Calculated properties

According to hybrid DFT (HSE06), a Ga dangling bond with three N back-bonds plus an added H atom near the interface between SiO2 and the polar faces of GaN (interface 1 (SiO2 on Ga-polar GaN(0001)), 0.6 Å into the GaN) (remark: one site in one model; a lower structure may be missing; not checked against measurements) has a binding energy (positive if bound) relative to interstitial H 4.8 Å into the GaN, Fermi level at mid-gap of GaN of 0.61 eV and an energy gained by moving H from an interstitial site 4.8 Å into GaN to the bound site, EF at the conduction-band edge of GaN of 2.79 eV.